formula, system, functional, remark, ⁸⁹Y hyperfine A-tensor eigenvalue of smallest magnitude [MHz], ⁸⁹Y HFC principal value (middle in magnitude) [MHz], ⁸⁹Y principal hyperfine coupling constant (largest in magnitude) [MHz]
cubic yttrium(III) oxide, "O vacancy (V_O), charge -1, spin 1/2, about C1 symmetry, nucleus: Y with 5 O at 2.25 to 2.37 Å, with the most spin", HSE, "hardly checked against measurements for such a metal; the orbital term is left out, and may be large; the isotropic part lacks core polarization", -19.4, -26.8, -34.5